First-principles data

crystal  symmetry  system  method  remark  result
ordered PbZr0.5Ti0.5O3  No. 160  Pd-for-Pb substitution, lattice site of multiplicity 3 and Wyckoff letter a, bonded to 9 O, bond lengths averaging 2.77 Å  DFT-r2SCAN  -  Bader charge of the Pd atom (defect charge 0) 0.80 e; Bader charge of the Pd atom (defect charge -1) 0.49 e; Bader charge of the Pd atom (defect charge -2) 0.11 e
ordered Mg0.5Zn0.5Se  No. 115  Pd-for-Mg substitution, chemically ordered alloy  r2SCAN+rVV10  this charge state isn't settled  Bader charge of the Pd atom (defect charge +1) 0.36 e
Ga7AlAs8  F-43m  Pd on Al's site, an ordered alloy  DFT-r2SCAN  -  Bader charge of the Pd atom (defect charge 0) -0.11 e; Bader charge of the Pd atom (defect charge -1) -0.12 e; Bader charge of the Pd atom (defect charge -2) -0.20 e
Al7BN8  Cm  interstitial Pd, an ordered alloy  DFT-r2SCAN  -  Bader charge of the Pd atom (defect charge +4) 0.84 e; Bader charge of the Pd atom (defect charge +2) 0.36 e; Bader charge of the Pd atom (defect charge +1) 0.05 e; Bader charge of the Pd atom (defect charge 0) -0.33 e